DFT results

Hf₂InC MAX phase(0001) was studied in r2SCAN (remark: on the Hf side of (0001), next to Hf), where its r2SCAN energy of H₂O fragments coadsorbed on neighboring sites equals -3.80 eV.
Within r2SCAN, Ni₇Ir₃(112̄) [C2/m, no. 12] (remark: on (11−2), O next to Ni, H to Ir and Ni) is found to have a r2SCAN energy of H₂O fragments coadsorbed on neighboring sites of -1.04 eV.
TiIn(101) [P4/mmm, no. 123] was studied in r2SCAN (remark: on (101), next to Ti), where its r2SCAN energy of H₂O fragments coadsorbed on neighboring sites equals -2.28 eV.
Ag₄AuZn₄(301) [I4/mmm, no. 139] was studied in r2SCAN (remark: on (301), O next to Zn, H to Ag, Au and Zn), where its r2SCAN energy of H₂O fragments coadsorbed on neighboring sites equals -0.11 eV.
Within r2SCAN, Mn₅B₃(110) [I4/mcm, no. 140] (remark: on the B side of (110), O next to Mn, H to B and Mn) is found to have a r2SCAN energy of H₂O fragments coadsorbed on neighboring sites of -0.89 eV.
Within r2SCAN, the (01-12) surface of Ti3N2 [R-3c] (remark: on (01−12), O next to Ti, H to N) is found to have a r2SCAN energy of H₂O fragments coadsorbed on neighboring sites of -1.79 eV.
Within r2SCAN, CaIn₂Bi(001) [P4/mmm, no. 123] (remark: on the CaBi side of (001), O next to Ca, H to Ca and In) is found to have a r2SCAN energy of H₂O fragments coadsorbed on neighboring sites of -0.82 eV.
Within r2SCAN, HfNi₃Si₂(100) [C2/m, no. 12] (remark: on the second side of (100), nearest to Ni) is found to have a r2SCAN energy of H₂O fragments coadsorbed on neighboring sites of -2.52 eV.
Within r2SCAN, the (0001) surface of FeCo3Ni3 [P63/m] (remark: on (0001), O next to Co, Fe and Ni, H to Co and Ni) is found to have a r2SCAN energy of H₂O fragments coadsorbed on neighboring sites of -1.11 eV.
Within r2SCAN, the (0001) surface of AlB2 [P6/mmm] (remark: on (0001), O next to Al, H to B) is found to have a r2SCAN energy of H₂O fragments coadsorbed on neighboring sites of -1.71 eV.
Within r2SCAN, RhInSb(110) [F4̄3m, no. 216] (remark: on (110), O next to In and Rh, H to Rh) is found to have a r2SCAN energy of H₂O fragments coadsorbed on neighboring sites of -0.36 eV.
Within r2SCAN, the (114) surface of Fe3Co4Si [I4/mmm] (remark: on (114), next to Co and Fe) is found to have a r2SCAN energy of H₂O fragments coadsorbed on neighboring sites of -1.28 eV.
Within r2SCAN, Ti₂Ni₃Rh₃(112) [Pmmm, no. 47] (remark: on (112), O next to Ni and Ti, H to Rh and Ti) is found to have a r2SCAN energy of H₂O fragments coadsorbed on neighboring sites of -2.29 eV.
HfTiCN(101̄4) [R3m, no. 160] was studied in r2SCAN (remark: on the second side of (10−14), O next to Hf, H to C), where its r2SCAN energy of H₂O fragments coadsorbed on neighboring sites equals -1.55 eV.
The (0001) surface of Zr6N [P-3m1] was studied in r2SCAN (remark: on the first side of (0001), next to Zr), where its r2SCAN energy of H₂O fragments coadsorbed on neighboring sites equals -3.95 eV.
Within r2SCAN, Rh₃CuAl₂(112̄0) [P3̄m1, no. 164] (remark: on (11−20), O next to Al and Rh, H to Rh) is found to have a r2SCAN energy of H₂O fragments coadsorbed on neighboring sites of -1.10 eV.
Within r2SCAN, Hf₂Zr₂N₃(311̄) [C2/m, no. 12] (remark: on (31−1), next to Hf and Zr) is found to have a r2SCAN energy of H₂O fragments coadsorbed on neighboring sites of -2.57 eV.
Within r2SCAN, CuAl2-type FeSn₂(110) (remark: on the second side of (110), O next to Fe and Sn, H to Sn) is found to have a r2SCAN energy of H₂O fragments coadsorbed on neighboring sites of -0.44 eV.
The (31-1) surface of Hf2Ti2C3 [C2/m] was studied in r2SCAN (remark: on (31−1), O next to Hf and Ti, H to C), where its r2SCAN energy of H₂O fragments coadsorbed on neighboring sites equals -2.27 eV.
B19 TiPd(001) [Pmma, no. 51] was studied in r2SCAN (remark: on (001), O next to Ti, H to Pd and Ti), where its r2SCAN energy of H₂O fragments coadsorbed on neighboring sites equals -2.37 eV.
Within r2SCAN, the (001) surface of LiIr4Al3 [I4/mmm] (remark: on the LiAl side of (001), O next to Al, H to Ir) is found to have a r2SCAN energy of H₂O fragments coadsorbed on neighboring sites of -1.70 eV.
Within r2SCAN, BaCu₂Sb₂(116) [I4/mmm, no. 139] (remark: on (116), O next to Ba and Cu, H to Ba, Cu and Sb) is found to have a r2SCAN energy of H₂O fragments coadsorbed on neighboring sites of -0.54 eV.
Ti₂P(101̄0) [P6̄2m, no. 189] was studied in r2SCAN (remark: on (10−10), next to Ti), where its r2SCAN energy of H₂O fragments coadsorbed on neighboring sites equals -3.94 eV.
Within r2SCAN, Zr₄Pd₂N(111) [Fd3̄m, no. 227] (remark: on the Zr3N side of (111), O next to Zr, H to N) is found to have a r2SCAN energy of H₂O fragments coadsorbed on neighboring sites of -2.23 eV.